Simulation summary

SCAN predicts that YSc2AlN4 in Cm, monoclinic (Cm order with 46% unlike pairs) (remark: doubtful: it includes the strain energy of another functional's geometry) has an energy relative to the Cm order with 54% unlike pairs of 25.95 meV/atom.
PW91 predicts that GaAlB2N4 in Cm, monoclinic (Cm order with 46% unlike pairs) has an energy relative to the Cm order with 54% unlike pairs of 50.04 meV/atom.